First-principles data

O dangling bond (backed by one Si) near the interface of SiO2 on Si0.75Ge0.25(001) strained to Si, 5.3 Å into the amorphous SiO2 from interface 1, total charge 0, reaction: O-H → bare O + H on a nearby anion | r2SCAN + transition-state theory with a kT/h prefactor (remark: one path at one site in one model; not checked against measurements) | log10 of the forward rate constant (s⁻¹) from the ZPE-corrected barrier at 125 °C -22.5 | log10 of the forward rate constant (s⁻¹) from the ZPE-corrected barrier at 400 °C -7.8 | decadic logarithm of the ZPVE-corrected rate constant of the reverse reaction in s⁻¹ at 125 °C 8.4 | decadic logarithm of the ZPVE-corrected rate constant of the reverse reaction in s⁻¹ at 400 °C 10.5
Si dangling bond with mixed Ge/O/Si backbonding near the interface of a HfO2/SiO2 stack on Si0.5Ge0.5(001) pseudomorphic to Si, 0.7 Å into the Si0.5Ge0.5 from interface 1, the upper (001) face of Si0.5Ge0.5 against SiO2, total charge 0, reaction: Si• + H2 → Si-H + H | HISS + transition-state theory with a kT/h prefactor (remark: one path at one site in one model; the released atom ends up bonded, not free; the same calculation in HSE06 missed its lab check) | log10 of the forward rate constant (s⁻¹) from the ZPE-corrected barrier at 125 °C 0.8 | log10 of the forward rate constant (s⁻¹) from the ZPE-corrected barrier at 400 °C 6.0 | decadic logarithm of the ZPVE-corrected rate constant of the reverse reaction in s⁻¹ at 125 °C 3.6 | decadic logarithm of the ZPVE-corrected rate constant of the reverse reaction in s⁻¹ at 400 °C 7.6